First-principles data

amorphous In-Ga-Zn-O (In:Ga:Zn = 3:2:1), In atom (bonded to 5 O; to 6 O without the defect; 2.19 Å from the defect) at an O vacancy with one H 2.8 Å away (charge -1; as H on metal; the missing O was bonded to 4 In; the metals nearest to the vacant site are In at 1.7 Å, In at 2.0 Å, In at 2.2 Å, In at 2.4 Å and Ga at 3.4 Å) by r2SCAN (remark: such values missed their lab check, which had only other elements; a learned potential made the glass; it may ionize in a larger cell; metals trap two of the electrons, and in HSE06 such forms are almost never as stable as charge +1) -> quadrupole coupling C_Q of ¹¹⁵In 327 MHz, field-gradient asymmetry η 0.51
amorphous In-Ga-Zn-O (In:Ga:Zn = 2:1:3), In atom (bonded to 6 O; to 5 O without the defect; 3.79 Å from the defect) at interstitial H (charge -1; as a hydroxyl; nearest metals Zn at 2.4 Å, Ga at 2.5 Å, Ga at 2.5 Å, Ga at 2.6 Å and Zn at 3.3 Å) by r2SCAN (remark: such values missed their lab check, which had only other elements; a learned potential made the glass; metals trap two of the electrons, and in HSE06 such forms are almost never as stable as charge +1; includes a lasting rearrangement of the glass) -> quadrupole coupling C_Q of ¹¹⁵In 206 MHz, field-gradient asymmetry η 0.26